Simulation summary

cubic LiAg₃O₂ (space group Pn-3m), at the lattice parameters of Na₃LiO₂ / r²SCAN+rVV10 / electronic density of states near the Fermi level (within about 0.4 eV): 0.471 states/eV per atom
rhombohedral LaYCr₂O₆ (space group R3), under 5 GPa / GGA-PBE / volume strain ε_V: -2.981 %
PbCdBr₄, atomically thin sheet, in-plane ε_xx = ε_yy = +1% / GGA-PBE / ionization potential (IP): 6.8 eV
RuMn (space group Pm-3m) / PET-OMat-S (machine-learned potential) / volume per atom: 13 Å³/atom